| crystal | space group | system | functional | result |
|---|---|---|---|---|
| ZrPtSi$_2$ | Pmc2$_1$, orthorhombic | +1% uniaxial strain along [010] | PBEsol | d$_{max}$ from Si to its first coordination shell 3.034 Å; mean lateral strain ε$_{lat}$ -0.442 % |
| GeSi2O6 | C2 | +2.4% biaxial strain in the (010) plane | PBE | d$_{max}$ from Si to its first coordination shell 1.649 Å; out-of-plane strain normal to (010) -0.714 % |
| WMo$_2$Si$_6$ | C222, orthorhombic | - | r²SCAN | d$_{max}$ from Si to its first coordination shell 2.678 Å |
| orthorhombic tridymite (silica) | C222$_1$, orthorhombic | +2.4% biaxial strain in the (001) plane | PBE | d$_{max}$ from Si to its first coordination shell 1.626 Å; out-of-plane strain normal to (001) 0.293 % |
| Ge3Si3N8 | Cc | +1.5% biaxial strain in the (001) plane | PBE | d$_{max}$ from Si to its first coordination shell 1.782 Å; out-of-plane strain normal to (001) -0.853 % |
| WTi$_3$Si$_4$ | Pmm2, orthorhombic | -1.5% uniaxial strain along [001] | r²SCAN | d$_{max}$ from Si to its first coordination shell 3.034 Å; mean lateral strain ε$_{lat}$ 0.502 % |
| Zn$_3$Pt$_3$Si$_2$ | Pmmm, orthorhombic | at 8 GPa | PBEsol | d$_{max}$ from Si to its first coordination shell 2.759 Å; volume change -4.048 % |
| GeSi2N4 | Cc | -0.8% uniaxial strain along [100] | PBE | d$_{max}$ from Si to its first coordination shell 1.786 Å; mean lateral strain ε$_{lat}$ 0.276 % |
| sodium zinc orthosilicate (Na$_2$ZnSiO$_4$) | Pc, monoclinic | -1.2% biaxial strain in the (001) plane | r²SCAN | d$_{max}$ from Si to its first coordination shell 1.642 Å; out-of-plane strain normal to (001) 1.373 % |
| Pt$_5$RuGe$_2$Si | Pm, monoclinic | -1% biaxial strain in the (100) plane | PBE | d$_{max}$ from Si to its first coordination shell 2.577 Å; out-of-plane strain normal to (100) 1.525 % |
| ordered TiSi$_{0.5}$Ge$_{0.5}$ | Pmmm, orthorhombic | at 5 GPa | PBE | d$_{max}$ from Si to its first coordination shell 2.874 Å; volume change -3.901 % |
| NbTi$_3$Si$_4$ | Pmmm, orthorhombic | +0.75% biaxial strain in the (100) plane | PBE | d$_{max}$ from Si to its first coordination shell 2.951 Å; out-of-plane strain normal to (100) -0.665 % |